At the r²SCAN+rVV10 level, H2 adsorbed on a full inhibitor layer of diethyl sulfide (bound by Et2S → C2H5S* + C2H5*; 2.2 per nm²) on bare TiN(100) surface (simulation cell cross-section 1.78 nm²) shows a shortest H–Ti distance between the molecule and the surface (H in the molecule, Ti in the surface) of 2.20 Å and a net molecular charge in the adsorbed state (Bader partitioning) of -0.02 e.
According to rev-vdW-DF2//r²SCAN+rVV10, the reaction HfCp(OMe)3 → Hf(C5H5)(OMe)2* + OMe* (HfCp(OMe)3 = (cyclopentadienyl)trimethoxohafnium) on model ruthenium native oxide, disordered RuO2 on Ru(0001), OH density 3.8 per nm² (simulation cell cross-section 1.57 nm²) (remark: r2SCAN+rVV10 missed its lab check on barriers; its electronic state is in doubt; one patch of a glass that a learned potential made; the saddle may be that of another motion) has an ETS relative to the separated reactants of -0.45 eV.
According to transition-state theory on ωB97M-V//r²SCAN+rVV10, tetrakis(dimethylamido)hafnium adsorbed on a full inhibitor layer of (dimethylamino)dimethyl(3,3,3-trifluoropropyl)silane (bound by SiMe2(C2H4CF3)(NMe2) + H* → SiC5H10F3* + C2H7N; 1.7 per nm²) on OH-terminated amorphous HfO2 (6.7 OH nm⁻²) (simulation cell cross-section 1.19 nm²) (remark: not checked against measurements; one patch of a glass that a learned potential made; with estimated vibrations) has a kB T² d ln k_des/dT for molecular desorption at 250 °C of 0.79 eV, a 150 °C rate constant for desorption as the intact molecule, as log10(k/s⁻¹) of 9.7, a 250 °C rate constant for desorption as the intact molecule, as log10(k/s⁻¹) of 11.5 and a 350 °C rate constant for desorption as the intact molecule, as log10(k/s⁻¹) of 12.7.
According to transition-state theory on r²SCAN+rVV10, bis(cyclopentadienyl)ruthenium adsorbed on a full inhibitor layer of ethanol (bound by EtOH → C2H5O* + ½ H2; 5.7 per nm²) on bare (0001) face of ruthenium (1.57 nm² surface unit cell, gas-phase pressure of 10 Pa) (remark: not checked against measurements; with estimated vibrations) has a lg θeq for molecular adsorption at 250 °C, with no reactions considered of -8.0.
At the rev-vdW-DF2//r²SCAN+rVV10 level, ZrCl4 adsorbed on a full inhibitor layer of butanethiol (bound by BuSH → C4H9S* + ½ H2; 6.1 per nm²) on bare W(110) (1.48 nm² cell) (remark: not checked against measurements) shows a non-dissociative adsorption energy (negative if bound) of -0.36 eV.
According to rev-vdW-DF2//r²SCAN+rVV10, the reaction Ru(tmm)(CO)3 → Ru(tmm)(CO)2* + CO* (Ru(tmm)(CO)3 = tricarbonyl(trimethylenemethane)ruthenium) at a full inhibitor layer of 1,2,4-triazole (bound by triazole → C2H2N3* + ½ H2; 5.4 per nm²), less one molecule per cell, on bare (111) face of copper (simulation cell cross-section 1.48 nm²) (remark: not checked against measurements; a spectator ligand has slipped on or left its metal; from a constrained structure, not a true saddle; the inhibitors move aside, over an unknown barrier) has an ETS relative to the separated reactants of 1.46 eV, a reaction barrier from the adsorbed state of 1.89 eV and an increase in TS energy caused by the inhibitor, relative to the uninhibited surface, each at its best site of 1.50 eV.
According to transition-state theory on rev-vdW-DF2//r²SCAN+rVV10, the reaction MoO2Cl2 → MoO2Cl* + Cl* at a full inhibitor layer of (dimethylamino)trimethylsilane (bound by SiMe3(NMe2) → SiC5H14N* + ½ H2; 1.9 per nm²) on pristine cubic TaN(100), distorted (1.54 nm² surface unit cell, gas-phase pressure of 10 Pa) (remark: not checked against measurements; an unconfirmed saddle; its electronic state is in doubt; the ideal slab's distortion is peculiar to this cell; the product can fall back, so it assumes a further step that takes 1 s; with estimated vibrations) has a log10 of the net rate per site in s⁻¹ at 250 °C, ignoring competing reactions of 0.6, a log10 of the net rate per site in s⁻¹ at 400 °C, ignoring competing reactions of 0.6 and a log10 of the net rate per site in s⁻¹ at 550 °C, ignoring competing reactions of 0.7.
According to transition-state theory on ωB97M-V//r²SCAN+rVV10, the reaction F* + Hf(MeCp)2Me(OMe) → OMe* + Hf(MeCp)2MeF (Hf(MeCp)2Me(OMe) = methoxo(methyl)bis(methylcyclopentadienyl)hafnium) on Si3N4 (amorphous, 4.3 F and 4.3 NH per nm² of surface) (1.16 nm² surface unit cell, gas-phase pressure of 10 Pa) (remark: r2SCAN+rVV10 missed its lab check on sticking probabilities; a higher saddle may lie on the way; its edge-sharing tetrahedra may be unusually reactive; one patch of a glass that a learned potential made; the slab has a lower form) has a log10 of the net rate per site in s⁻¹ at 150 °C, ignoring competing reactions of -4.3, a log10 of the net rate per site in s⁻¹ at 250 °C, ignoring competing reactions of -4.5, a log10 of the net rate per site in s⁻¹ at 350 °C, ignoring competing reactions of -4.5 and a log10 of the net rate per site in s⁻¹ at 450 °C, ignoring competing reactions of -4.5.
At the transition-state theory on optB88-vdW//r²SCAN+rVV10 level, the reaction O-H* + MoCl5 → O-MoCl4* + HCl at a full inhibitor layer of (dimethylamino)dimethyl(3,3,3-trifluoropropyl)silane (bound by SiMe2(C2H4CF3)(NMe2) + H* → SiC5H10F3* + C2H7N; 2.1 per nm²), less one molecule per cell, on OH-terminated amorphous SiO2 (4.1 OH nm⁻²) (1.45 nm² surface unit cell, gas-phase pressure of 10 Pa) (remark: not checked against measurements; one patch of a glass that a learned potential made; the slab has a lower form; with estimated vibrations) shows a log10 of the net rate per site in s⁻¹ at 250 °C, ignoring competing reactions of 1.5, a log10 of the net rate per site in s⁻¹ at 400 °C, ignoring competing reactions of 1.0 and a log10 of the net rate per site in s⁻¹ at 550 °C, ignoring competing reactions of 0.7.
According to transition-state theory on ωB97M-V//r²SCAN+rVV10, the reaction [C6H6N]* + GaCl3 → Cl* + [C6H6N]GaCl2 at a full inhibitor layer of aniline (bound by aniline + OH* → C6H6N* + H2O; 4.5 per nm²), less one molecule per cell, on OH-terminated amorphous Al2O3 (7.2 OH nm⁻²) (1.11 nm² surface unit cell, gas-phase pressure of 10 Pa) (remark: not checked against measurements; from a constrained structure, not a true saddle; one patch of a glass that a learned potential made; the slab has a lower form; with estimated vibrations) has a log10 of the forward rate constant from the adsorbed state (s⁻¹) at 250 °C of 5.1.
At the transition-state theory on r²SCAN+rVV10 level, the reaction [C4H9S]* + Ru(EtCp)2 → EtCp* + [C4H9S]Ru(EtCp) (Ru(EtCp)2 = bis(ethylcyclopentadienyl)ruthenium) at a full inhibitor layer of butanethiol (bound by BuSH → C4H9S* + ½ H2; 7.0 per nm²) on bare (111) face of rhodium (0.99 nm² surface unit cell, gas-phase pressure of 10 Pa) (remark: not checked against measurements; a structure isn't fully relaxed; a surface atom is drawn up, over an unknown barrier; an inhibitor lifts off the surface, over an unknown barrier; from a constrained structure, not a true saddle; r2SCAN+rVV10's magnetism here may be an artefact; with estimated vibrations) shows a log10 of the forward prefactor in s⁻¹ at 250 °C, with the adsorbed state as the initial state of 13.0 and a log10 of the forward rate constant from the adsorbed state (s⁻¹) at 250 °C of -37.7.
At the rev-vdW-DF2//r²SCAN+rVV10 level, the reaction [C2H6N]* + Ru(EtCp)2 → EtCp* + [C2H6N]Ru(EtCp) (Ru(EtCp)2 = bis(ethylcyclopentadienyl)ruthenium) at a full inhibitor layer of (dimethylamino)trimethylsilane (bound by SiMe3(NMe2) → SiC3H9* + C2H6N*; 1.1 per nm²) on Mo(110) + (2×1)-O(3-fold hollow) at θ = 1/2 (simulation cell cross-section 1.82 nm²) (remark: not checked against measurements; a structure isn't fully relaxed; from a constrained structure, not a true saddle; the products lie above the transition state) shows an ETS relative to the separated reactants of 2.47 eV.
At the r²SCAN+rVV10 level, the reaction Hf(NMe2)4 → HfC8H24N4(H2)* (in which the surface's O-H bond parts, with what it took from the surface in brackets; Hf(NMe2)4 = tetrakis(dimethylamido)hafnium) at a full inhibitor layer of butylphosphonic acid (bound by BuPO3H2 + OH* → PC4H10O3* + H2O; 1.4 per nm²), less one molecule per cell, on model native oxide of W: a-WO3, 4.1 OH nm⁻² (simulation cell cross-section 1.46 nm²) (remark: not checked against measurements; one patch of a glass that a learned potential made) shows a reaction energy before product desorption, relative to the separated reactants of -4.31 eV.
At the ωB97M-V//r²SCAN+rVV10 level, the reaction O-[C3H9Si]* + HfCl4 → O-HfCl3* + [C3H9Si]Cl at a full inhibitor layer of (dimethylamino)trimethylsilane (bound by SiMe3(NMe2) + H* → SiC3H9* + C2H7N; 3.3 per nm²) on Si0.5Ge0.5(100) terminated with OH on the Si atom and H on the Ge atom of every dimer, on alternate sides of the row (simulation cell cross-section 1.22 nm²) (remark: not checked against measurements; one random arrangement of the alloy) shows a reaction energy before product desorption, relative to the separated reactants of 1.56 eV and a reaction energy from the separated reactants to the separated products of 0.16 eV.
According to transition-state theory on HSE06-D3(BJ)//r²SCAN+rVV10, the reaction Si-H* + MoO2Cl2 → Si-Cl* + MoHO2Cl on Si(100)-(2×1):H with one H per dimer atom (1.18 nm² surface unit cell, gas-phase pressure of 10 Pa) (remark: r2SCAN+rVV10 missed its lab check on sticking probabilities; a lower, reacted state exists) has a log10 of the net rate per site in s⁻¹ at 150 °C, ignoring competing reactions of -4.9, a log10 of the net rate per site in s⁻¹ at 250 °C, ignoring competing reactions of -4.0, a log10 of the net rate per site in s⁻¹ at 350 °C, ignoring competing reactions of -3.5 and a log10 of the net rate per site in s⁻¹ at 450 °C, ignoring competing reactions of -3.0.
According to HSE06-D3(BJ)//r²SCAN+rVV10, the reaction Mo(MeCp)(CO)2(NO) → Mo(MeCp)(CO)(NO)* + CO (Mo(MeCp)(CO)2(NO) = dicarbonyl(methylcyclopentadienyl)(nitrosyl)molybdenum) on a-MoO3 with 4.1 OH/nm² (Mo native oxide model) (simulation cell cross-section 1.46 nm²) (remark: not checked against measurements; its electronic state is in doubt; one patch of a glass that a learned potential made; other bonds change too) has a reaction energy from the separated reactants to the separated products of -0.03 eV.